Q: What does DFT (PBEsol) give for the (10-10) surface of HfRh3Ge2 [P63/mmc] (3.7 Å film)?
A: The electron work function is 4.61 eV.

Q: What does mBEEF give for a sheet of ZrTi3Te8?
A: The electron work function is 5.18 eV.

Q: What does r2SCAN meta-GGA give for the TiGa (001) surface [I4_1/amd] (film 19.2 angstroms in thickness)?
A: The electron work function is 3.69 eV.

Q: What does vdW-DF3-opt2 give for the (10-10) surface of Pt2NiAl4 [R-3m] (4.8 Å film)?
A: The electron work function is 4.64 eV.

Task: estimate the r2SCAN meta-GGA result for the AuSn (100) surface [Pnma] (film 8.7 angstroms in thickness).
Answer: electron work function 4.41 eV

Q: What does BEEF-vdW give for the SrCaAu2Zn2 (11-20) surface [P-3m1] (film 9.0 angstroms in thickness)?
A: The electron work function is 3.42 eV.

Task: estimate the r2SCAN meta-GGA result for a strontium-for-lanthanum substitution (Sr_La) in a sheet of LaTlI (site fraction 1/8) (remark: doubtful).
Answer: electron work function 4.29 eV

Q: What does DFT (PBEsol) give for a film, in (100) orientation, of ordered Mn2Ga0.5Al0.5 (film thickness ca. 8 Å, Miller indices {110} in the underlying tetragonal lattice, Cd substitution at the outermost Al positions) (remark: doubtful)?
A: The electron work function is 4.82 eV.

Task: estimate the r2SCAN meta-GGA result for a film, in (10-10) orientation, of Ag2CrO2 (≈10 Å thick, Ag → Na substitution at the outermost Ag sites).
Answer: electron work function 3.06 eV

Task: estimate the r2SCAN meta-GGA result for the (110) surface of Mg5La2Y [I4/mmm] (12.9 Å film).
Answer: electron work function 3.29 eV

Q: What does r2SCAN meta-GGA give for the Sc3AsTe (100) surface [P2_1/m] (film 6.4 angstroms in thickness)?
A: The electron work function is 2.80 eV.

Task: estimate the DFT-LDA result for the BaCoSi2 (100) surface [Pmmn] (film 7.7 angstroms in thickness).
Answer: electron work function 2.67 eV